First-principles data

formula	case	theory	remark	result
C5H5 adsorbed on the Hf/N-terminated HfN(100) surface	A = 1.03 nm²	rev-vdW-DF2	not checked against measurements	E_f per adsorbate at 1.0 nm⁻² (average, referenced to CH4(g) and H2(g)) 4.03 eV; E_f per adsorbate at 1.9 nm⁻² (average, referenced to CH4(g) and H2(g)) 3.99 eV
Co(0001) surface covered with Me-amd ligands	1.33 nm² cell, Me-amd: N,N'-dimethylacetamidinate	rev-vdW-DF2	not checked against measurements; a forced packing, past saturation	average formation energy ΔE_form per adsorbed species at 4.5 adsorbates/nm², with gaseous CH4, NH3 and H2 as references 4.18 eV